{"compound": "MgSrSi", "space_group": "P63/mmc, No. 194", "method": "HSE06", "theoretical band gap [eV]": 0.27}
{"compound": "RuY3O7", "space_group": "Amm2, No. 38", "method": "r2SCAN", "gap slope with pressure [meV/GPa]": -3.2, "theoretical gap slope with log volume [eV]": 0.38, "theoretical least direct gap slope with log volume [eV]": -0.36, "log moment slope with log volume": -0.03, "hydrostatic bulk modulus [GPa]": 121}